DFT results

aluminum titanium oxide (Al₂Ti₄O₁₁) [P1̄] by r2SCAN+D3(BJ) → hole effective mass mh* harmonically averaged over directions 4.201 m_e, isotropic shear modulus μ (Hill approximation) 28.70 GPa, Young's modulus (Voigt–Reuss–Hill average) 71.44 GPa, Poisson's ratio (Voigt–Reuss–Hill average) 0.244
RbNaTeCl6 [P312] by DFT (LDA) (remark: doubtful) → hole effective mass mh* harmonically averaged over directions 5.440 m_e
scandium indium aluminum nitride (Sc₂In₂AlN₅) [C2/m] by DFT-PBEsol → hole effective mass mh* harmonically averaged over directions 0.714 m_e, isotropic shear modulus μ (Hill approximation) 125.4 GPa, Young's modulus (Voigt–Reuss–Hill average) 311.4 GPa, Poisson's ratio (Voigt–Reuss–Hill average) 0.241, polycrystalline longitudinal elastic wave velocity vl 7.717 km s⁻¹
barium strontium bismuth iodide (BaSrBiI) [R3m] by r2SCAN+SOC → hole effective mass mh* harmonically averaged over directions 0.399 m_e
potassium aluminum selenide (KAlSe₂) [I4/mcm] by mTASK (remark: doubtful) → hole effective mass mh* harmonically averaged over directions 1.339 m_e
Sn₂Si₂Ge [Cm] by hybrid DFT (HSE06) → hole effective mass mh* harmonically averaged over directions 0.110 m_e, mixing energy relative to Sn₂Si₃ and Sn₂Ge₃ in the C2/m structure 4.769 meV per atom
lithium copper titanium telluride (LiCu₃TiTe₄) [P4̄3m] by HLE16 → hole effective mass mh* harmonically averaged over directions 0.664 m_e
AgHfPO₅ [C2/c] by DFT (r2SCAN) (remark: doubtful) → hole effective mass mh* harmonically averaged over directions 5.471 m_e
Be₄S₃O [Amm2] by HLE16 → hole effective mass mh* harmonically averaged over directions 0.651 m_e
K₂Rb₂SSe [P4mm] by MS2 → hole effective mass mh* harmonically averaged over directions 2.269 m_e, median optical transition energy 5.877 eV
BaSrSn2Se4 [P2/m] by DFT-PBEsol (remark: doubtful) → hole effective mass mh* harmonically averaged over directions 0.288 m_e
cadmium zinc telluride (Cd₃ZnTe₄) [Pmm2] by DFT-PBEsol → hole effective mass mh* harmonically averaged over directions 0.158 m_e, isotropic shear modulus μ (Hill approximation) 16.00 GPa, Young's modulus (Voigt–Reuss–Hill average) 42.73 GPa, ω_max(Γ) of the simulation cell 173.4 cm^-1, Poisson's ratio (Voigt–Reuss–Hill average) 0.335, polycrystalline longitudinal elastic wave velocity vl 3.326 km s⁻¹
NaScTiPbO₆ [R3] by DFT (r2SCAN) (remark: doubtful) → hole effective mass mh* harmonically averaged over directions 1.768 m_e
LaGaTeSe [Pmc2₁] by HISS → hole effective mass mh* harmonically averaged over directions 0.230 m_e, isotropic shear modulus μ (Hill approximation) 39.86 GPa, Young's modulus (Voigt–Reuss–Hill average) 97.77 GPa, ω_max(Γ) of the simulation cell 213.2 cm^-1, mixing energy relative to LaGaSe₂ and LaGaTe₂ in the Pmc21 structure 0.962 meV per atom, Poisson's ratio (Voigt–Reuss–Hill average) 0.227
potassium aluminum indium oxide (K₂AlInO₄) [P2/m] by DFT-PBEsol (remark: doubtful) → hole effective mass mh* harmonically averaged over directions 1.418 m_e
TlAsSe2 [R3m] by r2SCAN+SOC → hole effective mass mh* harmonically averaged over directions 0.550 m_e
zinc titanium nitride (ZnTiN₂) [I4̄2d] by WC → hole effective mass mh* harmonically averaged over directions 0.938 m_e
cesium calcium arsenide (CsCa₄As₃) [P4/mmm] by DFT-PBEsol → hole effective mass mh* harmonically averaged over directions 0.386 m_e, elastic modulus C11 52.15 GPa, elastic modulus C12 13.08 GPa, elastic modulus C13 4.09 GPa, elastic modulus C33 22.27 GPa
rubidium potassium indium iodide (Rb₂KInI₄) [P2/m] by DFT-PBEsol (remark: doubtful) → hole effective mass mh* harmonically averaged over directions 3.650 m_e
Be₂SnGeP₄ [I4̄] by DFT-PBEsol → hole effective mass mh* harmonically averaged over directions 0.239 m_e, isotropic shear modulus μ (Hill approximation) 57.07 GPa, Young's modulus (Voigt–Reuss–Hill average) 139.4 GPa, elastic modulus C11 138.8 GPa, elastic modulus C12 56.13 GPa
Na2Ca2PAs [P4mm] by DFT (LDA) (remark: doubtful) → hole effective mass mh* harmonically averaged over directions 3.187 m_e
K2CdSiSe4 [I-42m] by LMBJ → hole effective mass mh* harmonically averaged over directions 1.564 m_e
MgCd₅S₂Te₄ [P3m1] by TM → hole effective mass mh* harmonically averaged over directions 0.285 m_e
BaSI [Immm] by DFT-PBEsol → hole effective mass mh* harmonically averaged over directions 2.865 m_e, isotropic shear modulus μ (Hill approximation) 7.23 GPa, Young's modulus (Voigt–Reuss–Hill average) 19.36 GPa, Poisson's ratio (Voigt–Reuss–Hill average) 0.339, polycrystalline longitudinal elastic wave velocity vl 2.609 km s⁻¹
Ga₂In₂As₃Sb [Fmm2] by AK13 → hole effective mass mh* harmonically averaged over directions 0.104 m_e
SnSc4S7 [P-3m1] by DFT (LDA) → hole effective mass mh* harmonically averaged over directions 0.967 m_e, isotropic shear modulus μ (Hill approximation) 25.97 GPa, Young's modulus (Voigt–Reuss–Hill average) 66.06 GPa, elastic modulus C11 119.3 GPa, elastic modulus C12 34.54 GPa
Ca₂Zn₂AsS₂Cl [Imm2] by r2SCAN+D3(BJ)-ATM → hole effective mass mh* harmonically averaged over directions 0.791 m_e
cesium lanthanum bismuth sulfide (Cs₂LaBiS₄) [P2/m] by vdW-DF-cx → hole effective mass mh* harmonically averaged over directions 0.560 m_e
RbKAgNbO₄ [I4̄] by DFT (r2SCAN) (remark: doubtful) → hole effective mass mh* harmonically averaged over directions 2.514 m_e
AgC₂N₃ [Cmcm] by MS1 (remark: doubtful) → hole effective mass mh* harmonically averaged over directions 1.094 m_e
Li₄Mg₂ZnCdAs₄ [I4̄2m] by DFT-PBEsol → hole effective mass mh* harmonically averaged over directions 0.179 m_e, isotropic shear modulus μ (Hill approximation) 37.36 GPa, Young's modulus (Voigt–Reuss–Hill average) 90.44 GPa, ω_max(Γ) of the simulation cell 385.8 cm^-1, mixing energy relative to Li₂MgZnAs₂ and Li₂MgCdAs₂ in the P4̄m2 structure -0.794 meV per atom, Poisson's ratio (Voigt–Reuss–Hill average) 0.210
lithium barium strontium phosphide (Li₂BaSrP₂) [Imm2] by optB88-vdW → hole effective mass mh* harmonically averaged over directions 0.329 m_e, mixing energy relative to LiBaP and LiSrP in the P63/mmc structure 13.43 meV per atom